At the optB88-vdW//rev-vdW-DF2 level, the reaction 54 TiAl(s) + Ti(N(CH3)2)4(g) → 27 TiAl2(s) + 4 Ti2N(s) + 12 TiH2(s) + 8 TiC(s) (remark: this method missed its lab check, putting depositions too far uphill) shows an electronic reaction energy of -36.47 eV, a reaction free energy with each gas at 1 bar (200 °C) of -34.77 eV, a reaction free energy with each gas at 1 bar (300 °C) of -34.00 eV and a reaction free energy with each gas at 1 bar (400 °C) of -33.28 eV.
At the r2SCAN on r2SCAN+rVV10 geometries level, an N atom (bonded to 2 C and Sn) of intact adsorbed Sn(NMe2)4 on clean (110) surface of NiAl (1.08 nm⁻² coverage) (remark: partly dissociated, with a bond stretched by over 18%; the hole is probably overscreened in this small cell; a charge-transfer final state, so the main line may lie higher) shows a Bader charge of N (with the core hole, counting its charge) of -1.18 e and an adsorbate's gain of Bader electrons with the core hole (which overstates the charge transfer) of 0.68.
At the scalar-relativistic PBE0 level, a neutral Sc atom interacting with a neutral Tc atom in vacuum (lowest potential curve found, separated-atom asymptote set to zero) (remark: not checked against measurements) shows an interaction energy (0.6 Å apart) of 888.6 eV, an interaction energy (0.7 Å apart) of 522.2 eV, an interaction energy (0.8 Å apart) of 300.0 eV, an interaction energy (0.9 Å apart) of 174.4 eV, an interaction energy (1 Å apart) of 103.3 eV and an interaction energy (1.1 Å apart) of 61.39 eV.
According to transition-state theory on rev-vdW-DF2//r2SCAN+rVV10, the reaction Hf(MeCp)2Me(OMe) → Hf(MeCp)2(OMe)* + Me* (Hf(MeCp)2Me(OMe) = methoxo(methyl)bis(methylcyclopentadienyl)hafnium) at a full inhibitor layer of bis(dimethylamino)dimethylsilane (bound by SiMe2(NMe2)2 → SiC6H17N2* + ½ H2; 1.9 per nm²) on bare Ru(0001) surface (at a gas pressure of 10 Pa, in a 1.57 nm² simulation cell) (remark: not checked against measurements; a product has no bond to the surface, and might desorb; an unconfirmed saddle; the inhibitors move aside, over an unknown barrier; the product can fall back, so it assumes a further step that takes 1 s; with estimated vibrations) has a log10 of the net rate per site in s⁻¹, ignoring competing reactions (150 °C) of -21.1, a log10 of the net rate per site in s⁻¹, ignoring competing reactions (250 °C) of -20.5 and a log10 of the net rate per site in s⁻¹, ignoring competing reactions (350 °C) of -20.0.
At the RPBE level, Cu(Zn) Σ11 (113)/[1-10] symmetric tilt grain boundary, fcc Cu host with Zn at the boundary (A = 0.85 nm² per solute) (remark: the same calculation in r2SCAN missed its lab check) shows a segregation energy from a substitutional site in bulk Cu (negative if bound) (most stable site) of -0.07 eV.
At the r²SCAN level, interstitial Ar in B-Ta2O5 (C2/c) (remark: a lower state may be missing; the spin is unsure) shows a unpaired electrons (charge 0) of 0.0.
According to transition-state theory on HSE06-D3(BJ)//r2SCAN+rVV10, the reaction Si2H6(g) → SiH3* + SiH3* (dissociative adsorption; SiH3 goes to the Si atom and SiH3 to the Ge atom) at the two atoms of one dimer (bare Si and bare Ge) on otherwise hydrogen-covered Si0.75Ge0.25(001)-(2×1) surface, epitaxially strained to the Si lattice parameter (−1.0%) (2.36 nm² surface cell) (remark: r2SCAN+rVV10 missed its lab check on barriers; one random arrangement of the alloy) has a log10 of the rate of crossing the barrier in s⁻¹ (from the gas at 1 Torr, per free site, 400 °C) of 1.2, a log10 of the rate of crossing the barrier in s⁻¹ (from the gas at 1 Torr, per free site, 600 °C) of 1.5, a log10 of the rate of crossing the barrier in s⁻¹ (from the gas at 1 Torr, per free site, 800 °C) of 1.7, a log10 of the rate of crossing the barrier in s⁻¹ (from the gas at 1 Torr, per free site, 1000 °C) of 1.8, a log10 of the rate constant of crossing the barrier in s⁻¹ (from the adsorbed state, 400 °C) of 7.6 and a log10 of the rate constant of crossing the barrier in s⁻¹ (from the adsorbed state, 600 °C) of 8.7.
At the PBE0-D3(BJ) on r2SCAN+rVV10 geometries level, one N2 molecule in glassy AlN (remark: not checked against measurements; a learned potential made the glass; for the intact gas, which may also react with the glass; in some cells the gas is partly an ion, which semilocal DFT favours) shows a solution energy at the lowest site (from the free gas, negative if bound, median over 5 cells) of 2.70 eV.
According to r2SCAN+rVV10, the reaction SiH3CH3(g) → SiH2CH3* + H* (dissociative adsorption) at the two atoms of one dimer (bare Si and bare Si) on clean Si0.5Ge0.5(001) 2x1 (2.46 nm² surface cell) (remark: not checked against measurements; one random arrangement of the alloy) has an adsorption energy before reaction (negative if bound) of -0.51 eV and a reaction energy (from the separated reactants to the product) of -2.27 eV.
According to LAK with a full core hole on r2SCAN geometries, an O atom (neighbours Ga at 1.86 Å (which has 4 O), Zn at 1.99 Å (4 O), Zn at 2.00 Å (5 O), In at 2.42 Å (6 O); 2.08 Å from the defect) at an O vacancy (charge +2; the missing O was bonded to 2 In and 2 Zn; nearest metals Zn at 2.3 Å, In at 2.4 Å, Zn at 2.5 Å, In at 2.6 Å and Zn at 3.0 Å) in amorphous In-Ga-Zn oxide (In:Ga:Zn = 5:1:6) (remark: such values missed their lab check; a learned potential made the glass) has a shift of the onset of the O K-edge absorption (relative to the same atom without the defect) of -0.01 eV and a shift of the centroid of the O K-edge absorption (relative to the same atom without the defect) of 0.17 eV.
At the transition-state theory on CCSD(T)//PBE0-D3(BJ) level, the gas-phase reaction AsH2(OtBu) → AsH + tBuOH (remark: not checked against measurements; the products need a change of spin) shows a log10 of the high-pressure rate constant in s⁻¹ (200 °C) of -9.1, a log10 of the high-pressure rate constant in s⁻¹ (300 °C) of -5.1 and a log10 of the high-pressure rate constant in s⁻¹ (400 °C) of -2.4.
According to optB88-vdW//r2SCAN+rVV10, the reaction HfCl4 → HfCl3* + Cl* (with further changes of bonds) on adsorbate-free (010) face of NiSi (Miller indices referred to the Pnma cell with b shortest) (1.13 nm² supercell) (remark: r2SCAN+rVV10 missed its lab check on barriers; includes a rearrangement of the surface; the slab has a lower form) has an activation barrier (from the adsorbed state) of 0.36 eV.
According to r²SCAN, an oxygen divacancy in beta-gallium oxide (C2/m) (on O bonded to 3 Ga at 1.91 Å on average and O bonded to 3 Ga at 1.87 Å on average, magnetization 0 μB per cell at charge +2 and 1 μB per cell at charge +1) (remark: one charge is never the lowest (negative U); the host also self-traps holes; such barriers missed their lab check, and real ones can be far lower) has a classical capture barrier from the configuration-coordinate curves (hole capture at charge +1) of 0.43 eV.
At the scalar-relativistic PBE0 level, an isolated pair of neutral Ca and Tl atoms (lowest electronic state found, relative to the separate atoms) (remark: not checked against measurements; lacks spin-orbit coupling, which matters here) shows an interaction energy (2.8 Å apart) of -0.275 eV.
At the RPBE//r2SCAN+rVV10 level, the reaction Zr* + pyridine(g) → Zr(py)* (py = pyridine) at a top Zr atom (originally bonded to 6 F) on β-ZrF4 (100) facet (1.54 nm² surface cell) (remark: not checked against measurements) shows a reaction energy of the ligand's uptake of -0.45 eV.
At the harmonic transition-state theory on optB88-vdW//rev-vdW-DF2 level, cleavage of chlorine from surface-bound TaCl3, with TaCl2 and Cl both staying adsorbed, on TaSi2(10-12) terminated by silicon (remark: the same calculation in rev-vdW-DF2 missed its lab check on barriers; the saddle is mainly another motion than the bond's breaking) shows a log10 of the backward rate constant in s⁻¹ (300 °C, per site at unit coverages) of 8.8 and a log10 of the reaction probability per collision from the gas (300 °C) of 0.0.
At the HSE06 on r2SCAN+rVV10 geometries level, HfO2 in the orthorhombic Pbcn structure with 12.5% Ce substitution on the cation sublattice (fully relaxed, single Hf28Ce4O64 SQS) (remark: not checked against measurements) shows a computed band gap (counting any defect levels) of 4.0 eV.
According to ωB97M-V//ωB97X-D3(BJ), the gas-phase dissociation IrCp2⁻ → IrCp⁻ + Cp (remark: not checked against measurements) has a dissociation energy at 0 K of 3.87 eV.
At the r2SCAN-D4//ωB97X-D3(BJ) level, the gas-phase dissociative electron attachment e⁻ + InMe(nBu) → In(nBu) + CH3⁻ (remark: not checked against measurements) shows a thermochemical threshold energy at 0 K of 1.27 eV.
According to HSE06, Cu migration by the interstitial mechanism in anatase TiO2 (I41/amd) (path: the lowest for long-range travel, charge +2) (remark: the supercell may bias an open shell's anisotropy; not checked against measurements) has a slope of the migration barrier with tensile biaxial strain in the (001) plane of 27 meV/%, a slope of the migration barrier with tensile strain under uniaxial stress along [100] (minimum over orientations) of -62 meV/% and a slope of the migration barrier with tensile strain under uniaxial stress along [100] (maximum over orientations) of 83 meV/%.
At the B3LYP-D4/C-PCM level, the fourth transition state in the aqueous oxidation of the Si-Sn bond of SiF3-SnH3 (a cluster model of SiGeSn) by HO2⁻ (3 further explicit waters, etchant at 1 mol/L, multistep oxidation; at this point: H transfer) shows a Si-Sn distance (bond to the leaving group) of 4.857 Å and a magnitude of the imaginary frequency of 77 cm-1.
According to r2SCAN+rVV10, F adatom on clean Cu2O(111) (adsorbate density 0.81 nm^-2) (remark: the gap nearly closes, so it's sensitive to the cell and method; distant slab atoms move, so it may depend on the cell's size; the surface is metastable, as it has a lower form) has a shortest bond from adsorbate F to surface Cu of 1.79 Å.
According to PBE0-D3(BJ)//ωB97X-D3(BJ), BS(g) + e⁻ → B⁻(g) + S(g) (remark: not checked against measurements) has a thermochemical threshold energy at 0 K of 5.45 eV.
At the PBEsol ΔSCF on r2SCAN+rVV10 geometries level, a surface O atom (bonded to H and 3 Zn; level with the adsorbate-free surface's top heavy atom) beside the adsorbed product of the step OH* + EtSH → SEt* + H2O on ZnO(0001) (wurtzite, hydroxylated, 5.6 bridging OH/nm²) (0.92 nm⁻² coverage) (remark: its lab check passed, but had no case like this; the slab has an unscreened polarization field; the slab's own field lowers the top's lines by roughly 0.2 eV against the substrate's; the product may have lower forms) shows a core-level O 1s binding energy (from the vacuum level of the adsorbate-free surface, calibrated to one measured line) of 534.57 eV and a core-level O 1s binding-energy shift (relative to the substrate's own line) of 1.05 eV.
At the CCSD(T)//ωB97X-D3(BJ) level, dissociative electron ionisation of isolated La(OH)2 (products: La(OH), OH⁺, 2 e⁻) (remark: not checked against measurements) shows a thermochemical threshold energy at 0 K of 18.00 eV.
According to RPBE + transition-state theory with r2SCAN vibrations, the Zr3Al(100) surface Zr vacancy (L12, Al/Zr-terminated) (surface atoms displaced to the lowest-energy structure found in the as-cut cell) (remark: the same calculation in r2SCAN missed its lab check on pure metals' adatoms; uses lower magnetic states in which it wasn't relaxed) has a log10 of the defect's own diffusion coefficient in cm²/s at 300 °C of -16.8, a log10 of the surface mass-transport diffusivity δD in cm³/s at 100 °C (stoichiometric crystal) of -51.4, a log10 of the surface mass-transport diffusivity δD in cm³/s at 300 °C (stoichiometric crystal) of -36.2 and a log10 of the surface mass-transport diffusivity δD in cm³/s at 400 °C (stoichiometric crystal) of -32.0.
According to ωB97X-D3(BJ), the gas-phase reaction HfCpCl3 + cyclo[OSiH2OSiH2] → Hf(OSiH2OSiH2Cl)CpCl2 (second reactant: a molecular model of a siloxane ring of two Si; surface modeled: silica) has a reaction entropy at 298 K and 1 bar of -156.7 J/(mol K) and a zero-point contribution to the reaction enthalpy of 2.9 kJ/mol.
At the B3LYP-D4/C-PCM level, the reaction of aqueous OH⁻ with Si(SiH3)3-F (a cluster model of Si after halogen etching) that breaks the Si-F bond (microsolvated by 6 extra waters, 1 mol/L etchant, associative route) (remark: this method missed its lab check; rough, as its top isn't a saddle) shows a Gibbs energy rise at 25 °C (between the two points that set ωB97M-V's barrier) of 25.6 kJ/mol.
At the r2SCAN-D4//ωB97X-D3(BJ) level, the gas-phase dissociative ionization e⁻ + MoO(OMe)2 → MoO(OMe) + OCH3⁺ (rearranged) + 2 e⁻ (remark: not checked against measurements; a ground state's spin is unsure) shows a thermochemical threshold energy at 0 K of 11.05 eV.
According to r2SCAN+rVV10, the reaction Cl* + H* → HCl (ligand's removal by adsorbed hydrogen; following HCl → Cl* + H*) on Mo(110) clean surface (1.12 nm² surface cell) has a zero-point correction to the reaction energy (to the separated products) of -0.03 eV.
At the r2SCAN+rVV10//rev-vdW-DF2 level, gaseous MoF5 in the saturated vapor over solid Mo4F20 (molecular solid, C2/m, 1 f.u. per primitive cell) (remark: the same calculation in rev-vdW-DF2 missed its lab check on differences between like compounds; melting and decomposition are ignored; the crystal's vibrations may need more k-points; a very soft mode may overstate the entropy and pressure) shows a mole fraction (at the temperature where the vapor pressure is 1 Torr) of 0.0019.
According to transition-state theory on r2SCAN+rVV10, one CO2 molecule in amorphous SiO2 (at one cell's bottleneck, in a ring of 9 Si and 9 O atoms, centred 2.4 Å from the nearest atom of the undisturbed glass, closest contact C to O 2.53 Å) (remark: not checked against measurements; a learned potential made the glass; uncertain by an order of magnitude or more; a real film may be far more permeable) has a log10 of the permeability in mol/(m s Pa) (that cell's, dilute gas, 200 °C) of -14.4, a log10 of the permeability in mol/(m s Pa) (that cell's, dilute gas, 400 °C) of -14.5 and a log10 of the permeability in mol/(m s Pa) (that cell's, dilute gas, 900 °C) of -14.5.